Simulation summary

compound; case; theory; remark; CQ(⁶⁹Ga) [MHz]; site spin magnetisation (Voronoi-cell integration) [electrons]
hexagonal gallium(III) nitride; vacancy–O defect pair (V_{Ga}–O_{N}), charge +1, spin 3/2, about Cs symmetry, nucleus: Ga with 4 N at 1.93 to 1.95 Å, 1.94 Å from the atom with the most spin, mean of 2 alike; DD-PBE0 on HSE06 geometries; "a state with opposed spins is lower; the ground state is unsure"; 12.2; -0.004